Calculated properties

Within r²SCAN, interstitial H in amorphous InGaZnO4 (cooled at 3 K/ps) (charge +1, as a hydroxyl whose O is bonded to Zn at 2.02 Å, Ga at 2.16 Å, In at 2.32 Å, with the next O 1.74 Å from H) (remark: a learned potential made the glass; this method's wavenumbers just missed their lab check) is found to have a harmonic O-H stretch wavenumber of 3204 cm-1, a O-H bond length of 0.991 Å and a Bader charge of H of 0.61 e. Within r²SCAN, H_i in a-In-Ga-Zn-O (In:Ga:Zn = 2:1:3) (charge state +1, hydroxyl group, O–Zn bonds 1.98 and 2.18 Å, O–In bond 2.17 Å, nearest H···O contact 1.49 Å) (remark: a learned potential made the glass; this method's wavenumbers just missed their lab check) is found to have a harmonic O-H stretch wavenumber of 2751 cm-1, a O-H bond length of 1.013 Å and a Bader charge of H of 0.62 e. Within r²SCAN, H_i in a-Ga-Zn-O (Ga:Zn = 5:1) (q = -1, hydroxyl site: O coordinated by Ga (1.96 Å), Ga (1.98 Å), next O 1.99 Å away from H) (remark: a learned potential made the glass; this method's wavenumbers just missed their lab check) is found to have a harmonic O-H stretch wavenumber of 3657 cm-1, a O-H bond length of 0.969 Å and a Bader charge of H of 0.58 e. Within r²SCAN, interstitial H in amorphous In-Ga-Zn oxide (In:Ga:Zn = 4:2:3) (charge -1, as a hydroxyl whose O is bonded to In at 2.14 Å, In at 2.22 Å, with the next O 2.12 Å from H) (remark: a learned potential made the glass; this method's wavenumbers just missed their lab check) is found to have a harmonic O-H stretch wavenumber of 3598 cm-1, a O-H bond length of 0.974 Å and a Bader charge of H of 0.60 e. Within r²SCAN, H_i in a-In-Ga-Zn-O (In:Ga:Zn = 2:1:1) (-1 charge state, hydroxyl O coordinated to Ga (1.92 Å), Zn (2.03 Å) and In (2.35 Å), H 2.05 Å from its second-nearest O) (remark: a learned potential made the glass; this method's wavenumbers just missed their lab check) is found to have a harmonic O-H stretch wavenumber of 3536 cm-1, a O-H bond length of 0.975 Å and a Bader charge of H of 0.60 e. Within r²SCAN, H at an interstitial site in a-Ga2O3 (q = -1, hydroxyl site: O coordinated by Ga (1.96 Å), Ga (2.12 Å), next O 2.7 Å away from H) (remark: a learned potential made the glass; this method's wavenumbers just missed their lab check) is found to have a harmonic O-H stretch wavenumber of 3742 cm-1, a O-H bond length of 0.967 Å and a Bader charge of H of 0.57 e. interstitial H in amorphous In-Ga-Zn oxide (In:Ga:Zn = 3:1:1) (charge +1, as a hydroxyl whose O is bonded to Ga at 2.05 Å, In at 2.22 Å, In at 2.46 Å, with the next O 1.58 Å from H) was studied in r²SCAN (remark: a learned potential made the glass; this method's wavenumbers just missed their lab check), where its harmonic O-H stretch wavenumber equals 2760 cm-1, its O-H bond length equals 1.015 Å and its Bader charge of H equals 0.63 e. interstitial H in amorphous In-Zn oxide (In:Zn = 1:2) (charge -1, as a hydroxyl whose O is bonded to Zn at 1.99 Å, Zn at 2.14 Å, In at 2.39 Å, with the next O 2.13 Å from H) was studied in r²SCAN (remark: a learned potential made the glass; this method's wavenumbers just missed their lab check), where its harmonic O-H stretch wavenumber equals 3545 cm-1, its O-H bond length equals 0.975 Å and its Bader charge of H equals 0.56 e. interstitial H in amorphous Ga-Zn oxide (Ga:Zn = 1:5) (charge -1, as a hydroxyl whose O is bonded to Zn at 2.01 Å, Zn at 2.04 Å, Zn at 2.11 Å, with the next O 1.59 Å from H) was studied in r²SCAN (remark: a learned potential made the glass; this method's wavenumbers just missed their lab check), where its harmonic O-H stretch wavenumber equals 3109 cm-1, its O-H bond length equals 0.992 Å and its Bader charge of H equals 0.62 e. H_i in a-In-Ga-Zn-O (In:Ga:Zn = 1:3:6) (charge -1, H bonded to an O whose Zn neighbours lie at 1.95, 2.00, 2.33 Å, next O at 2.0 Å from the H) was studied in r²SCAN (remark: a learned potential made the glass; this method's wavenumbers just missed their lab check), where its harmonic O-H stretch wavenumber equals 3520 cm-1, its O-H bond length equals 0.976 Å and its Bader charge of H equals 0.59 e. Within r²SCAN, H_i in a-In-Ga-O (In:Ga = 3:1) (charge +1, H bonded to an O whose In neighbours lie at 2.19, 2.24, 2.48 Å, next O at 2.14 Å from the H) (remark: a learned potential made the glass; this method's wavenumbers just missed their lab check) is found to have a harmonic O-H stretch wavenumber of 3504 cm-1, a O-H bond length of 0.979 Å and a Bader charge of H of 0.59 e. Within r²SCAN, H_i in a-In-Ga-Zn-O (In:Ga:Zn = 2:2:1) (hydroxyl on Zn and In (O–metal distances 1.92 and 2.06 Å in that order), charge -1, closest O to H outside the hydroxyl at 1.64 Å) (remark: a learned potential made the glass; this method's wavenumbers just missed their lab check) is found to have a harmonic O-H stretch wavenumber of 3156 cm-1, a O-H bond length of 0.991 Å and a Bader charge of H of 0.61 e. Within r²SCAN, interstitial H in amorphous In-Ga-Zn oxide (In:Ga:Zn = 1:1:4) (charge +1, as a hydroxyl whose O is bonded to Zn at 1.96 Å, Zn at 2.01 Å, In at 2.36 Å, with the next O 2.08 Å from H) (remark: a learned potential made the glass; this method's wavenumbers just missed their lab check) is found to have a harmonic O-H stretch wavenumber of 3455 cm-1, a O-H bond length of 0.980 Å and a Bader charge of H of 0.59 e. Within r²SCAN, H_i in a-In-Zn-O (In:Zn = 1:1) (charge +1, H bonded to an O whose Zn neighbours lie at 2.07, 2.07, 2.07 Å, next O at 1.9 Å from the H) (remark: a learned potential made the glass; this method's wavenumbers just missed their lab check) is found to have a harmonic O-H stretch wavenumber of 3315 cm-1, a O-H bond length of 0.987 Å and a Bader charge of H of 0.60 e. Within r²SCAN, H_i in a-In-Ga-Zn-O (In:Ga:Zn = 3:1:2) (in charge state +1, bonded as H–O(Zn)2(In) with O–Zn 1.94, 2.11 Å and O–In 2.30 Å, next O 2.16 Å from H) (remark: a learned potential made the glass; this method's wavenumbers just missed their lab check) is found to have a harmonic O-H stretch wavenumber of 3564 cm-1, a O-H bond length of 0.975 Å and a Bader charge of H of 0.59 e. Within r²SCAN, H_i in a-Ga-Zn-O (Ga:Zn = 1:2) (q = -1, hydroxyl site: O coordinated by Ga (1.84 Å), Ga (1.88 Å), next O 1.73 Å away from H) (remark: a learned potential made the glass; this method's wavenumbers just missed their lab check) is found to have a harmonic O-H stretch wavenumber of 3134 cm-1, a O-H bond length of 0.996 Å and a Bader charge of H of 0.66 e. Within r²SCAN, H_i in a-In-Ga-O (In:Ga = 1:1) (hydroxyl on Ga and In (O–metal distances 1.94 and 2.09 Å in that order), charge -1, closest O to H outside the hydroxyl at 1.54 Å) (remark: a learned potential made the glass; this method's wavenumbers just missed their lab check) is found to have a harmonic O-H stretch wavenumber of 2937 cm-1, a O-H bond length of 1.002 Å and a Bader charge of H of 0.62 e. H_i in a-In-Ga-Zn-O (In:Ga:Zn = 4:1:1) (in charge state +1, bonded as H–O(Zn)2(In) with O–Zn 2.06, 2.15 Å and O–In 2.25 Å, next O 2.21 Å from H) was studied in r²SCAN (remark: a learned potential made the glass; this method's wavenumbers just missed their lab check), where its harmonic O-H stretch wavenumber equals 3620 cm-1, its O-H bond length equals 0.973 Å and its Bader charge of H equals 0.57 e. interstitial H in amorphous In-Ga-Zn oxide (In:Ga:Zn = 1:1:2) (charge -1, as a hydroxyl whose O is bonded to Zn at 2.03 Å, In at 2.16 Å, with the next O 2.29 Å from H) was studied in r²SCAN (remark: a learned potential made the glass; this method's wavenumbers just missed their lab check), where its harmonic O-H stretch wavenumber equals 3742 cm-1, its O-H bond length equals 0.966 Å and its Bader charge of H equals 0.56 e. Within r²SCAN, H_i in a-In-Ga-Zn-O (In:Ga:Zn = 1:3:2) (q = -1, hydroxyl site: O coordinated by Ga (1.86 Å), Ga (1.87 Å), next O 1.43 Å away from H) (remark: a learned potential made the glass; this method's wavenumbers just missed their lab check) is found to have a harmonic O-H stretch wavenumber of 2188 cm-1, a O-H bond length of 1.046 Å and a Bader charge of H of 0.64 e. H_i in a-In-Ga-Zn-O (In:Ga:Zn = 3:2:1) (charge state -1, H forms a hydroxyl on an O with one Ga (1.92 Å) and two In neighbours (2.26, 2.54 Å), nearest other O 1.47 Å from H) was studied in r²SCAN (remark: a learned potential made the glass; this method's wavenumbers just missed their lab check), where its harmonic O-H stretch wavenumber equals 2524 cm-1, its O-H bond length equals 1.028 Å and its Bader charge of H equals 0.63 e. Within r²SCAN, interstitial H in amorphous In-Ga oxide (In:Ga = 1:2) (charge +1, as a hydroxyl whose O is bonded to In at 2.16 Å, In at 2.20 Å, Ga at 2.26 Å, with the next O 1.8 Å from H) (remark: a learned potential made the glass; this method's wavenumbers just missed their lab check) is found to have a harmonic O-H stretch wavenumber of 3256 cm-1, a O-H bond length of 0.989 Å and a Bader charge of H of 0.60 e. Within r²SCAN, interstitial H in amorphous In-Ga-Zn oxide (In:Ga:Zn = 5:1:6) (charge +1, as a hydroxyl whose O is bonded to Zn at 1.96 Å, Zn at 1.99 Å, In at 2.18 Å, with the next O 1.58 Å from H) (remark: a learned potential made the glass; this method's wavenumbers just missed their lab check) is found to have a harmonic O-H stretch wavenumber of 2868 cm-1, a O-H bond length of 1.008 Å and a Bader charge of H of 0.63 e. H_i in a-In-Zn-O (In:Zn = 2:1) (hydroxyl on Zn and In (O–metal distances 1.96 and 2.18 Å in that order), charge +1, closest O to H outside the hydroxyl at 1.9 Å) was studied in r²SCAN (remark: a learned potential made the glass; this method's wavenumbers just missed their lab check), where its harmonic O-H stretch wavenumber equals 3440 cm-1, its O-H bond length equals 0.979 Å and its Bader charge of H equals 0.58 e.